{"formula": "AgHg₂BSe₄", "sg": "I-42m, no. 121", "case": "(101) surface", "xc": "r2SCAN+rVV10", "remark": "perhaps lowered by a distortion", "surface energy [J/m²]": 0.36}